## PSG with a 1:8 P:Si atomic ratio (modeled as Si32P4O74), reaction Si-O + H2S → Si-SH + H-O of one molecule with one Si-O bond, mean of representative bonds, n = 3
r2SCAN on r2SCAN+rVV10 geometries results
remark: the same calculation in r2SCAN+rVV10 missed its lab check on reaction energies; the glass is a bond-switching model
reaction energy (from the free gas and the empty glass, negative if favourable): 1.64 eV